Simulation summary

| Compound | Space group | System | Theory | Remark | Electronic density of states near the Fermi level (within about 0.4 eV) [states/eV per atom] |
|---|---|---|---|---|---|
| ThCr2Si2-type As2BaRh2 | - | P_As, 1 in 10 | LAK | - | 0.656 |
| CNZr3 | #148 | C_N^0, 30-atom cell | r2SCAN+D3(BJ)-ATM | - | 0.584 |
| B2 CoAl | Pm-3m | neutral Co vacancy, 32-atom cell | revTPSS | - | 0.409 |
| Li2Y | #227 | O_i^0, 24-atom cell | DFT-LDA | doubtful: the average over energy may be far from the value at the Fermi level itself, and can even change the other way | 0.871 |
| AlB2-type B2Nb | - | N_i^0, 24-atom cell | AM05 | - | 0.319 |
| AlCZr2 MAX phase | - | - | GGA-PBE | - | 0.404 |
| C2TaTi | #166 | Ti_Ta^0, 28-atom cell | r²SCAN | - | 0.271 |
| CoNiSi4 | #123 | V_Ni^0, 24-atom cell | GGA-PBEsol | - | 0.239 |